Calculated properties

We ran PET-OMat-S (machine-learned potential) on Mg3Cd3Zn2S8 [C2/m] and found that its mean atomic volume is 18.7 Å³ per atom.
We ran SevenNet-0 (machine-learned potential) on MgCd$_5$S$_3$Se$_3$ [P3m1] and found that its stiffness matrix element C44 is 13.09 GPa.
When GeBi4Te7 [P-3m1] is calculated with GFN1-xTB (tight binding), the mean atomic volume is 28.9 Å³ per atom.
When Cu2NCl [P3m1] is calculated with AM05, the electronic density of states near the Fermi level (within about 0.2 eV) is 0.889 states/eV per atom, the mean magnitude of the group velocity on the Fermi surface is 2.169 10⁵ m/s, the spin polarization near the Fermi level is -19.48 % and the largest local spin magnetic moment μ$_{spin}$ is 0.280 Bohr magnetons.
We ran DFT-PBE on Ta3Ti2V2C7 [R-3m] (+1.5% biaxial strain in the (11-20) plane) and found that its electronic density of states near the Fermi level (within about 0.4 eV) is 0.362 states/eV per atom.
We ran DFT (LDA) on GeSiCSn [Pmm2] (at 16 GPa) and found that its electronic density of states near the Fermi level (within about 0.2 eV) is 0.231 states/eV per atom and its mean magnitude of the group velocity on the Fermi surface is 8.982 10⁵ m/s.
When CoFe7B4 [Cmm2] is calculated with DFT-PBEsol, the ρ is 7.956 g/cm3, the average nearest-neighbor distance is 2.111 Å, the unit-cell edge length a is 4.151 Å, the lattice parameter b is 7.021 Å, the lattice parameter c is 7.062 Å and the average distance from the Co site to its 15 nearest neighbors is 2.449 Å.
We ran WC on CdSrCrBiSe$_6$ [F$\bar{4}$3m] and found that its electronic density of states near the Fermi level (within about 0.2 eV) is 0.892 states/eV per atom, its spin polarization near the Fermi level is 27.17 % and its largest local spin magnetic moment μ$_{spin}$ is 2.515 Bohr magnetons.
When IrNiSi2 [Pmn21] is calculated with DFT (r2SCAN), the ρ is 9.626 g/cm3, the average nearest-neighbor distance is 2.349 Å, the unit-cell edge length a is 3.449 Å, the lattice parameter b is 5.224 Å, the lattice parameter c is 5.880 Å and the average distance from the Ir site to its 6 nearest neighbors is 2.417 Å.
We ran DFT-PBEsol on Na$_2$V$_3$Cl$_8$ [R$\bar{3}$m] (remark: not the ground state) and found that its theoretical electronic band gap is 1.10 eV.
We ran DFT-PBEsol on Y$_2$TaNbO$_8$ [P2] (pressure: 4 GPa) and found that its theoretical electronic band gap is 3.58 eV.
We ran AM05+U on MgCu$_2$VO$_4$ [P$\bar{6}$m2] (-1% equibiaxial strain in (0001)) (remark: doubtful) and found that its electronic density of states near the Fermi level (within about 0.2 eV) is 0.108 states/eV per atom.
We ran DFT (LDA) on PdNi$_2$Si$_3$ [P4mm] (-1% strain applied along the [100] axis) and found that its lattice parameter c is 14.35 Å, its ρ is 7.075 g/cm3, its average nearest-neighbor distance is 2.315 Å, its minimum first-shell distance around Pd is 2.401 Å, its longest Pd bond length in the first coordination shell is 2.760 Å and its mean strain normal to the load axis is 0.483 %.
When ordered Hg$_{0.5}$Zn$_{0.5}$F$_2$ [I4$_1$/amd] is calculated with DFT (LDA), the mean atomic volume is 11.7 Å³ per atom.
We ran DFT (r2SCAN) on CuCl2 [P4/mmm] and found that its mean magnitude of the group velocity on the Fermi surface is 4.760 10⁵ m/s.
When IrCoSi$_2$ [P2$_1$] (+1% strain applied along the [100] axis) is calculated with DFT-PBEsol, the mean atomic volume is 12.0 Å³ per atom.
We ran DFT (LDA) on Ga$_5$Al$_2$P$_2$As$_5$ [R3m] (constrained to the In$_5$Al$_2$P$_2$As$_5$ lattice) and found that its theoretical electronic band gap is 0.00 eV.
We ran SCAN on KScHf$_2$O$_6$ [Amm2] (remark: doubtful) and found that its electron effective mass m* is 2.12 m0.
When 51R-silicon carbide (ε$_{biax}$ = +2% in the (0001) plane, all other strains zero) is calculated with DFT-PBEsol, the theoretical electronic band gap is 1.79 eV. Measurements on unstrained SiC (6H, P63mc) find a band gap of 3.02 eV (0 K, indirect).
We ran revPBE+D3(BJ) on ε-Ag3Sn [Pmmn] (+0.75% uniaxial strain along [100]) and found that its electronic density of states near the Fermi level (within about 0.2 eV) is 0.284 states/eV per atom.
We ran DFT-PBEsol on Li$_2$CO$_3$ (lithium carbonate) [C2/m] and found that its unit-cell edge length a is 8.466 Å, its lattice parameter b is 4.872 Å, its lattice parameter c is 5.306 Å, its ρ is 2.306 g/cm3, its average nearest-neighbor distance is 1.545 Å and its ∠(a, c) of the conventional cell is 103.5 °. In the lab, Li2CO3 (C2/c) shows a density of 2.11 g/cm³ (273 K).
We ran DFT (LDA) on AgInSn$_2$ [P$\bar{6}$m2] (-1% strain applied along the [11$\bar{2}$0] axis) and found that its applied uniaxial stress (σ > 0 for tension) is -0.234 GPa.
We ran GFN1-xTB (tight binding) on a 2D sheet of MoSe$_2$ (molybdenum diselenide) (in-plane strain: -3%, biaxial) (remark: without LO-TO splitting) and found that its maximum zone-center phonon frequency (no LO-TO splitting) is 312 1/cm.
We ran DFT-PBEsol on a 2D sheet of In$_3$GaTe$_2$Se$_2$ (uniaxial strain of +1% in the sheet plane, transverse to the shortest primitive vector) and found that its theoretical E$_g$ (direct) is 1.249 eV.
We ran DFT (r2SCAN) on 211 MAX phase Ti$_2$AlC (pressure: 12 GPa) and found that its electronic density of states near the Fermi level (within about 0.2 eV) is 0.321 states/eV per atom.
We ran DFT-PBE on RhAgSi$_2$ [Pmn2$_1$] (pressure: 6 GPa) and found that its electronic density of states near the Fermi level (within about 0.2 eV) is 0.317 states/eV per atom.
We ran revPBE on Al$_2$B$_2$N$_3$Sb [Amm2] and found that its electronic density of states near the Fermi level (within about 0.2 eV) is 0.173 states/eV per atom.
When FeCoPt$_2$ [F$\bar{4}$3m] is calculated with DFT (r2SCAN), the mean atomic volume is 14.0 Å³ per atom.
We ran HSE03 on Ca2TiMoO6 [P4/mmm, #123] (on the lattice of Ca2TiMnO6) and found that its theoretical electronic band gap is 0.00 eV.
When ZnTiIr$_2$ [Fm$\bar{3}$m] (-1.6% equibiaxial strain in (111)) is calculated with DFT-PBE (remark: doubtful), the electronic density of states near the Fermi level (within about 0.2 eV) is 0.100 states/eV per atom.
When ThRu$_2$ [Fd$\bar{3}$m] is calculated with DFT (r2SCAN), the electronic density of states near the Fermi level (within about 0.2 eV) is 1.185 states/eV per atom, the Voigt–Reuss–Hill shear modulus is 8.75 GPa, the modulus of elasticity (Hill average) is 25.83 GPa, the stiffness matrix element C11 is 189.4 GPa, the stiffness matrix element C12 is 179.2 GPa and the stiffness matrix element C44 is 12.48 GPa.
We ran DFT (r2SCAN) on HfTi3O8 [P-42m] and found that its ρ is 6.162 g/cm3, its average nearest-neighbor distance is 1.901 Å, its unit-cell edge length a is 4.845 Å, its lattice parameter c is 5.166 Å and its average distance from the Ti site to its 4 nearest neighbors is 1.896 Å.